{"compound": "adsorbed CH3C(O)2CHCO on Ir(100)", "method": "r²SCAN+rVV10//rev-vdW-DF2", "remark": "the same calculation in rev-vdW-DF2 missed its lab check", "formation energy (against CH4(g), H2O(g) and H2(g)) [eV]": 4.07}